Calculated properties

Within r2SCAN ΔSCF on r2SCAN+rVV10 geometries, a surface Cu atom (bonded to 9 Cu, and to N of the adsorbate; 0.2 Å above the adsorbate-free surface's top heavy atom; one of 2 alike) beside intact adsorbed SiMe(NMe2)3 on bare Cu(111) (coverage 1.14 per nm²) (remark: its lab check passed, but had no case like this) is found to have a Cu 2p3/2 binding energy (referenced to the Fermi level, calibrated to one measured line) of 932.44 eV, a Cu 2p3/2 BE shift from the substrate signal of -0.36 eV, an initial-state term of ΔE$_B$(Cu 2p3/2) relative to the substrate line of -0.40 eV and a ΔBE_final(Cu 2p3/2) vs. substrate peak of 0.04 eV.